Simulation summary

KCu3O2 in P-3m1, no. 164 by r2SCAN+rVV10 => shear modulus 10 GPa, elastic modulus 26 GPa
NbNOF6 in P1, no. 1 by a learned potential, harmonic, on a structure that the potential relaxed and DFT didn't => lowest zone-center optical phonon frequency (MLIP, imaginary shown as negative) 66 1/cm, highest Γ-point phonon frequency without LO-TO splitting (machine-learning potential) 2412 1/cm, lowest phonon frequency at cell-doubling wavevectors from a machine-learning potential (negative if imaginary) -28 1/cm, largest imaginary phonon frequency from a machine-learning potential (given as negative, 0 if none) -28 1/cm, phonon ω_max (MLIP) 2414 1/cm
LaNiN in P4_2/mmc, no. 131 by r²SCAN => V/N 16.4 Å³/atom
CsFeO4 in Pnma, no. 62 by r²SCAN => line separation of the ⁵⁷Fe quadrupole doublet 1.49 mm/s
ThMo6Se2S6 in R-3, no. 148, temperature: 300 by Boltzmann equation in r2SCAN => Tr(κ_L)/3 (r2SCAN, T = 300 K) 3.47 W m-1 K-1, 300 K lattice thermal conductivity (LTC) in the lowest-κ direction from r2SCAN Boltzmann transport calculations 3.17 W m-1 K-1, κ_L anisotropy (max/min) at room temperature from the r²SCAN phonon BTE 1.28, r2SCAN average phonon linewidth-to-frequency ratio at room temperature 0.9 %, relative coherence contribution to the lattice thermal conductivity at room temperature (BTE, r2SCAN) 3.59 %
LiBa2Mg2Ga5N8 in P2/m, no. 10 by r2SCAN, harmonic => lowest zone-center optical phonon frequency from r2SCAN (imaginary modes shown as negative) 53 1/cm, max. phonon frequency at q = 0 (r2SCAN, without NAC) 780 1/cm, ω_min at cell-doubling q-points (r2SCAN, negative if imaginary) 29 1/cm, r²SCAN minimum phonon frequency (negative if imaginary, otherwise set to 0) 0 1/cm, highest frequency in the r²SCAN phonon dispersion 802 1/cm, average phonon frequency (r2SCAN) 350 1/cm
Li2Ti3Pd2AuIn3 in I-4m2, no. 119, (102) surface plane by r²SCAN (remark: may be polar) => specific surface energy 1.58 J/m^2
CoO2 in Pnnm by PBEsol, quasi-harmonic to first order => orientationally averaged linear TEC α at room temperature (GGA-PBEsol) 6.7 ppm/°C, average linear thermal expansion coefficient from 300 to 1000 K calculated with PBEsol 8.4 ppm/°C, average Grüneisen parameter at room temperature (PBEsol) 1.26, (∂P/∂T)_V at room temperature from PBEsol 4.31 MPa/K
TiGeO4 in I-4m2, no. 119, temperature: 300, grain: 20 by Boltzmann equation in PET-MAD, on a structure that the potential relaxed and DFT didn't => coherence fraction κ_C/κ_L at room temperature (MLIP, BTE) 2.14 %, relative contribution of four-phonon processes to the scattering of heat-carrying modes at room temperature, from the Boltzmann transport equation with a machine-learned potential 4.2 %, phonon mean-free-path at a normalised accumulated thermal conductivity of 0.5 at room temperature (Peierls–Boltzmann equation, ML interatomic potential) 38.3 nm, lattice thermal conductivity along the a axis at room temperature from the Boltzmann transport equation with a machine learning interatomic potential 19.66 W m-1 K-1, κ_ph,b (300 K, MLIP + BTE) 19.66 W m-1 K-1, κ_L,c(300 K) from MLIP + phonon BTE 16.58 W m-1 K-1
ZrIBr in R3m by r²SCAN => E_f -1.23 eV/atom
TlCdO2 in P4/mmm, no. 123 by r²SCAN => E_f -0.85 eV/atom
NbTcS4 in Pmma, no. 51, temperature: 300 by Boltzmann equation in r2SCAN+rVV10 (remark: relaxed again to a volume 8% larger than its try's) => κ_l,avg (300 K, phonon BTE, r2SCAN) 48.84 W m-1 K-1, lowest directional κ_L at room temperature (r2SCAN+vdW) 3.35 W m-1 K-1, κ_L anisotropy (max/min) at room temperature from the r²SCAN phonon BTE 22.40, mean fractional phonon linewidth ⟨Γ/ω⟩ at room temperature from vdW-corrected r²SCAN 0.2 %, relative coherence contribution to the lattice thermal conductivity at room temperature (BTE, r2SCAN) 0.14 %
CuCmO2 in R-3m, no. 166 by r2SCAN+U => bulk modulus B_0 115 GPa
pyrochlore Lu2V2O7, temperature: 300 by Boltzmann equation in the hybrid HSE06 => mode-averaged relative phonon linewidth ⟨Γ/ω⟩ (HSE06 + BTE, 300 K) 16.91 %
Mg2BeS3 in Imm2, no. 44 by r²SCAN => net spin moment 0.00 μB per atom
C15 TaV2 by r2SCAN+rVV10 => E_f -0.12 eV/atom